DFT results

non-crystalline In-Ga oxide of metal composition In:Ga = 1:5, H atom (neighbours Ga at 1.51 Å (which has 3 O), In at 2.17 Å (6 O); nearest O at 2.13 and 2.40 Å) at an O vacancy with one H 3.3 Å away (charge 0; as H on metal; the missing O was bonded to 3 Ga; the metals nearest to the vacant site are Ga at 1.4 Å, Ga at 1.8 Å, Ga at 2.2 Å, Ga at 3.2 Å and Ga at 3.6 Å)
functional: DFT (r2SCAN)
remark: not checked against measurements; a learned potential made the glass; this form is never the stable one in HSE06
isotropic ¹H hyperfine coupling: 7.7 MHz
principal ¹H hyperfine value (smallest in size): 6.3 MHz
principal ¹H hyperfine value (middle in size): 7.0 MHz
principal ¹H hyperfine value (largest in size): 9.8 MHz

amorphous oxide with a metal composition of In:Ga:Zn = 1:1:2, H atom (neighbours Ga at 1.90 Å (which has 4 O), Zn at 2.02 Å (4 O), In at 2.05 Å (3 O); nearest O at 2.50 and 2.64 Å) at an O vacancy holding one H (charge 0; as H on metal; the missing O was bonded to 1 In, 1 Ga and 2 Zn; nearest metals In at 1.6 Å, Zn at 2.3 Å, Zn at 2.4 Å, Ga at 2.4 Å and Ga at 3.5 Å)
functional: LAK on r2SCAN geometries
remark: not checked against measurements; a learned potential made the glass; this form is never the stable one in HSE06
isotropic ¹H hyperfine coupling: 198 MHz
principal ¹H hyperfine value (smallest in size): 192 MHz
principal ¹H hyperfine value (middle in size): 195 MHz
principal ¹H hyperfine value (largest in size): 208 MHz

amorphous oxide with a metal composition of In:Ga:Zn = 3:1:2, H atom (neighbours In at 1.89 Å (which has 4 O), In at 1.91 Å (5 O); nearest O at 2.33 and 2.35 Å) at an O vacancy with one H 3.6 Å away (charge 0; as H on metal; the missing O was bonded to 3 In and 1 Ga; the metals nearest to the vacant site are Zn at 1.7 Å, Ga at 1.8 Å, In at 2.5 Å, Zn at 2.9 Å and Zn at 3.5 Å)
functional: HSE06 on r2SCAN geometries
remark: not checked against measurements; a learned potential made the glass; this form is never the stable one in HSE06
isotropic ¹H hyperfine coupling: 17.2 MHz
principal ¹H hyperfine value (smallest in size): 16.4 MHz
principal ¹H hyperfine value (middle in size): 16.6 MHz
principal ¹H hyperfine value (largest in size): 18.5 MHz

non-crystalline Ga-Zn oxide of metal composition Ga:Zn = 2:1, H atom (neighbours Ga at 1.86 Å (which has 4 O); nearest O at 2.43 and 2.44 Å; H at 0.922 Å) at an O vacancy holding two H (charge +1; as H2; the missing O was bonded to 2 Ga and 2 Zn; nearest metals Ga at 2.2 Å, Ga at 2.3 Å, Zn at 2.3 Å, Zn at 2.4 Å and Zn at 3.4 Å)
functional: HSE06 on r2SCAN geometries
remark: not checked against measurements; a learned potential made the glass; this form is never the stable one in HSE06
isotropic ¹H hyperfine coupling: 245 MHz
principal ¹H hyperfine value (smallest in size): 229 MHz
principal ¹H hyperfine value (middle in size): 230 MHz
principal ¹H hyperfine value (largest in size): 276 MHz

amorphous In-Ga-Zn oxide (In:Ga:Zn = 1:3:6), H atom (neighbours Ga at 1.55 Å (which has 3 O); nearest O at 2.40 and 2.58 Å) at an O vacancy holding one H (charge 0; as H on metal; the missing O was bonded to 2 Ga and 1 Zn; nearest metals Ga at 1.7 Å, Zn at 2.0 Å, Ga at 2.3 Å, Zn at 3.2 Å and Ga at 3.3 Å)
functional: DFT (r2SCAN)
remark: not checked against measurements; a learned potential made the glass; this form is never the stable one in HSE06
isotropic ¹H hyperfine coupling: 3.6 MHz
principal ¹H hyperfine value (smallest in size): 2.5 MHz
principal ¹H hyperfine value (middle in size): 2.7 MHz
principal ¹H hyperfine value (largest in size): 5.6 MHz